When CaTiO3 (orthorhombic perovskite, Pnma) is measured, the smallest direct gap is 3.5 eV (Gamma-Gamma, approximate). Within revTPSS, tetragonal CaTiO3 (I4/mcm, #140) is found to have a computed Eg (direct) of 2.387 eV.

Within PBE0, the potassium bismuth hafnium oxide KBiHf2O6 (P4/mmm, #123) is found to have a computed Eg (direct) of 4.847 eV.

InGaAlSb3 (Imm2) was studied in mBJ, where its computed Eg (direct) equals 0.933 eV.

the strontium lead yttrium oxide SrPbY4O8 (Amm2, #38) was studied in DFT-PBE, where its theoretical density equals 6.007 g/cc, its average distance from each atom to its closest neighbor equals 2.287 Å, its unit-cell parameter a equals 11.27 Å, its lattice parameter b equals 3.402 Å, its cell length c equals 11.22 Å and its ⟨d⟩ from the Y site to its 6 NNs equals 2.314 Å.

the hafnium tantalum niobium carbide HfTa2Nb2C5 (R-3m, #166) (ε_biax = -4.5% in the (0001) plane, all other strains zero) was studied in PET-MAD-S 1.6 (machine-learned potential), where its strain energy equals 93.57 meV per atom and its mean biaxial stress (tension positive) equals -32.76 GPa.

TiWS2Se2 (P-6m2) was studied in MACE-MPA-0 (machine-learned potential) (remark: doubtful: it includes the strain energy of another functional's geometry), where its heat of formation equals -0.80 eV/atom.

the potassium strontium arsenide K5Sr2As3 (I4/mmm, #139) was studied in HSE06@PBE, where its computed band gap Eg equals 0.75 eV.

When Bi2Sn2O7 (phase not stated) at ambient pressure is measured, the optical gap is 2.75 eV (Tauc plot, hydrothermal powder, UV-vis diffuse reflectance). Within HSE06@PBE, cubic Bi2Sn2O7 (pressure: 3 GPa) is found to have a computed band gap Eg of 3.84 eV.